{"formula": "ScAl3", "sg": "Pm-3m, #221", "case": "S at a vacancy trap on the Al sublattice, S next to 8 Al and 4 Sc", "xc": "PBEsol on rescaled r²SCAN geometries", "remark": "not checked against measurements", "binding energy of interstitial S to the vacancy (positive if they attract, without zero-point energy) [eV]": 3.14, "binding energy of interstitial S to the vacancy (positive if they attract, with zero-point energy from r2SCAN) [eV]": 3.15}
{"formula": "NiSi", "sg": "Pnma, #62", "case": "S at a vacancy trap on the Si sublattice, S next to 6 Ni and 2 Si", "xc": "r²SCAN+rVV10 on rescaled r²SCAN geometries", "remark": "not checked against measurements", "binding energy of interstitial S to the vacancy (positive if they attract, without zero-point energy) [eV]": 4.30, "binding energy of interstitial S to the vacancy (positive if they attract, with zero-point energy from r2SCAN) [eV]": 4.30}